Simulation summary

Q: What does DFT (r2SCAN) give for wurtzite AlN with Ge on 6.25% of the cation sites and compensating vacancies on 2.08% of the cation sites (stress-free, one quasi-random Al44Ge3N48 cell) (remark: not checked against measurements)?
A: The a-axis lattice constant is 3.112 angstrom and the c is 4.987 angstrom.

Q: What does DFT (r2SCAN) give for O vacancy in a-In2O3 (180-atom supercell, sample 7, EF at the CBM, referenced to ½O2) (remark: a learned potential made the glass; not checked against measurements)?
A: The min. E_f over sites (charge state +2) is 0.91 eV and the min. E_f over sites (charge state 0) is 1.92 eV.

Q: What does r2SCAN+rVV10//rev-vdW-DF2 give for the reaction AlCpCl2* → AlCpCl* + Cl* on Al/Ni-terminated NiAl(110) (remark: the same calculation in rev-vdW-DF2 missed its lab check)?
A: The ETS − EIS, with the adsorbed reactant as initial state is 0.31 eV and the energy of the activated complex relative to the reactant in the gas phase is -1.38 eV.

Q: What does DFT-PBEsol give for Ge2Hf3 (P4/mbm) (at the r2SCAN equilibrium geometry)?
A: The resistivity–mean free path product for transport along a, constant-λ approximation is 17.1 ×10⁻¹⁶ Ω m², the resistivity–mean free path product for transport along c, constant-λ approximation is 12.1 ×10⁻¹⁶ Ω m² and the ρλ product (constant mean free path, from the direction-averaged conductivity) is 15.0 ×10⁻¹⁶ Ω m².

Q: What does HSE06 on r2SCAN geometries give for a Ga atom (with a share of the trapped electrons; neighbours O at 1.85, 1.86 and 1.93 Å; nearest metal Zn at 2.50 Å; 2.21 Å from the defect) at interstitial H (charge -1; as a hydroxyl; nearest metals Ga at 2.2 Å, Zn at 2.3 Å, Ga at 2.7 Å, Ga at 2.7 Å and In at 3.0 Å) in amorphous InGaZnO4 (a-InGaZnO4) (remark: such values missed their lab check; a learned potential made the glass; metals trap two of the electrons, and in HSE06 such forms are almost never as stable as charge +1)?
A: The ⁷¹Ga NMR quadrupolar coupling parameter C_Q is 7.5 MHz and the asymmetry parameter η of the electric field gradient tensor is 0.54.

Task: estimate the a collision-limit estimate on r2SCAN-D4//PBE0-D3(BJ) result for the gas-phase reaction V(iPr)4 → V(iPr)3 + iPr (remark: not checked against measurements).
Answer: maximum possible log10 k∞ at 200 °C, k∞ in s⁻¹ 0.0, maximum possible log10 k∞ at 300 °C, k∞ in s⁻¹ 3.5 and maximum possible log10 k∞ at 400 °C, k∞ in s⁻¹ 5.9

Task: estimate the harmonic transition-state theory on optB88-vdW//rev-vdW-DF2 result for the decomposition of adsorbed MoO2(HCl)NCl to adsorbed MoO2NCl and HCl over the Mo/N-terminated (001) surface of β-Mo2N (remark: the same calculation in rev-vdW-DF2 missed its lab check on barriers; only an estimate, as no saddle converged).
Answer: log10 of the forward rate coefficient in s⁻¹ at 200 °C 9.7, log10 of the forward rate coefficient in s⁻¹ at 300 °C 10.1, log10 of the forward rate coefficient in s⁻¹ at 400 °C 10.4 and log10 of the reverse reaction rate per site in s⁻¹ at unit coverages and 300 °C 8.4

Task: estimate the HSE06 + Boltzmann transport with a constant mean free path result for AuGeLa (P6_3mc) (at the r2SCAN equilibrium geometry) (remark: the same calculation in r2SCAN missed its lab check; the mean Hall coefficient's sign depends on the scattering that is assumed; so anisotropic that a polycrystal's value can lie far from the mean).
Answer: ordinary RH at 295 K (H ∥ a, low-field limit, negative if electron-like) -11.3 ×10⁻¹⁰ m³/C, low-field ordinary Hall coeff. (295 K, B ∥ c, n-type negative) -8.89 ×10⁻¹⁰ m³/C and low-field ordinary Hall constant at 295 K, averaged over field directions (positive if hole-like) -10.5 ×10⁻¹⁰ m³/C

Q: What does r2SCAN+rVV10 give for the ligand transfer F* + GeCl4 → Cl* + GeFCl3, which hands Cl to a top Si atom (originally bonded to 3 O and 1 F) on low-cristobalite SiO2(101) with 4.9 F per nm² (1.63 nm^2 surface supercell)?
A: The r(Cl–Si) for the newly formed bond, product is 2.01 angstrom.

Q: What does LC-ωPBE-D3(BJ)/SMD//B3LYP-D4 with no outer waters and a literature proton hydration energy give for the loss of H⁺ from the neutral complex [TaF4(OH)(H2O)] to give [TaF4(OH)2]⁻ in water (remark: the same calculation in ωB97M-V/SMD missed its lab check; the method's mean absolute error on like measurements is 4.1 log units)?
A: The negative base-10 logarithm of the acid dissociation constant at 25 °C is -1.2.

Q: What does hybrid DFT (HSE06) give for a complex of the hydrogen interstitial and the hydrogen interstitial in rutile titanium dioxide (P4_2/mnm) (charge 0, spin 1, about C1 symmetry, nucleus: O with 3 Ti at 1.88 to 2.03 Å, 2.03 Å from the atom with the most spin)?
A: The principal component of A(¹⁷O) with the smallest absolute value is 0.35 MHz, the ¹⁷O HFC principal value Aii (second largest in magnitude) is 3.94 MHz, the principal component of A(¹⁷O) with the largest absolute value is 4.97 MHz and the core-polarisation term of the isotropic ¹⁷O HFCC is -0.62 MHz.

Task: estimate the rev-vdW-DF2 result for CH2CH* → C2H2* + H* on the Al-terminated RuAl(100) surface.
Answer: C-H bond length in the transition state (breaking bond) 1.85 angstrom, rigid-slab imaginary frequency at the first-order saddle point, given as a positive number 554 cm-1, net charge on the adsorbate at the saddle point (Bader partitioning) -2.25 e and ZPVE correction to the forward barrier height -0.16 eV